Compound & Space group & Case & Functional & Remark & Result \\
\hline
MgMn$_{2}$O$_{4}$ & I4$_{1}$/a, no. 88 & at 600 K & r2SCAN+U & - & ω at 50% κ$_{ph}$ accumulation 86 cm⁻¹; ω at 90% κ$_{ph}$ accumulation 224 cm⁻¹ \\
Mg$_{6}$Se$_{5}$S & C2/m, no. 12 & mobile electrons & r2SCAN with spin–orbit coupling & - & Seebeck coefficient S at T = 900 K and doping concentration 1e+18 cm⁻³ -587 μV/K; Seebeck coefficient S at T = 900 K and doping concentration 1e+19 cm⁻³ -389 μV/K; Seebeck coefficient S at T = 900 K and doping concentration 1e+20 cm⁻³ -201 μV/K; Seebeck coefficient S at T = 900 K and doping concentration 1e+21 cm⁻³ -62 μV/K \\
MgCoFe$_{4}$O$_{8}$ & R3m, no. 160 & - & r2SCAN+U and HSE06 & signs depend on the cell's orientation & piezoelectric stress coefficient e$_{15}$ 0.06 C m⁻²; piezoelectric stress coefficient e$_{22}$ -0.15 C m⁻²; piezoelectric stress coefficient e$_{31}$ 0.00 C m⁻²; piezoelectric stress coefficient e$_{33}$ -0.20 C m⁻² \\
Ca$_{3}$In$_{2}$O$_{6}$ & Pmc2$_{1}$, no. 26 & - & r2SCAN & - & square of the largest thickness-shear coupling factor k 2.1 %; highest e$_{31}$,f under substrate clamping 0.51 C m⁻²; energy-harvesting figure of merit FOM_max 1.5 GPa \\